Computed values

amorphous HfO2 with 6.7 OH per nm², reaction O-H* + Hf(NEtMe)4 → O-Hf(NEtMe)3* + HNEtMe (Hf(NEtMe)4 = tetrakis(ethylmethylamido)hafnium) at a full inhibitor layer of (dimethylamino)trimethylsilane (bound by SiMe3(NMe2) + H* → SiC3H9* + C2H7N; 2.5 per nm²), less one molecule per cell,, 1.19 nm² cell
functional: r2SCAN+rVV10
remark: not checked against measurements; one patch of a glass that a learned potential made; the top may be a constrained point on the way into the layer
E_TS relative to the separated reactants: -0.68 eV
E_TS(inhibited) − E_TS(uninhibited), each at its best site: 1.48 eV

otherwise hydrogen-terminated Si(111) surface, reaction NH3(g) → NH2* + H* (dissociative adsorption) at two neighbouring top atoms (bare Si and bare Si), in-plane supercell area 1.15 nm²
functional: transition-state theory on r2SCAN+rVV10
remark: this method missed its lab check on barriers
base-10 logarithm of the rate constant (s⁻¹) at 400 °C, with the adsorbed state as the initial state: 10.4
base-10 logarithm of the rate constant (s⁻¹) at 600 °C, with the adsorbed state as the initial state: 10.9
base-10 logarithm of the rate constant (s⁻¹) at 800 °C, with the adsorbed state as the initial state: 11.2
base-10 logarithm of the rate constant (s⁻¹) at 1000 °C, with the adsorbed state as the initial state: 11.5